Computed values

We ran r2SCAN+rVV10 on P63/mmc Ti3Al(0001) on I4/mcm Pt3Ge(101) and found that its work of separation (WoS) is 5.07 J/m^2, its shortest nearest-neighbor distance across the interface is 2.57 Å and its CPD is -0.98 eV.